Calculated properties

Crystal; Space group; System; Theory; Remark; Defect formation energy [eV]
AsSc3Te2; C2/c, No. 15; neutral Sc vacancy defect (Vac_Sc) (site 1 of 2), vs. pure elements, 36 atoms/cell; r²SCAN+rVV10+SOC; doubtful: it includes the strain energy of another functional's geometry; 1.3
MoSiV2; P4_2/mmc, No. 131; neutral antisite Si on the vanadium sublattice (Si_V), vs. pure elements, 32 atoms/cell; HSE06; doubtful: it includes the strain energy of another functional's geometry; 1.2
TiPtAuCu; I-4m2; neutral Cu-on-Ti antisite, 32-atom cell, from the pure elements; r²SCAN; -; 1.2
ClH2La; -; neutral Cl vacancy defect (Vac_Cl) in a sheet, vs. pure elements, 72 atoms/cell; PBEsol; -; 4.2
In5Ga3P6Sb2; Fmm2; neutral Sb vacancy, 32-atom cell, from the pure elements; PBEsol; doubtful; 2.5
C3Nb3TaW2; P3m1, No. 156; neutral antisite W on the Ta sublattice (W_Ta), vs. pure elements, 36 atoms/cell; PET-OMat-S (machine-learned potential); -; 0.9
ordered Mg0.25Zn0.75O; I4/mmm, No. 139; neutral O vacancy defect (Vac_O) (next to 2 Mg and 4 Zn), vs. pure elements, 40 atoms/cell; LDA; doubtful: it includes the strain energy of another functional's geometry; 5.2
ordered Sn0.6Ge0.4; I-4m2, No. 119; neutral Sn interstitial (Sn_i), tin-rich, 30 atoms/cell; PBEsol; -; 1.9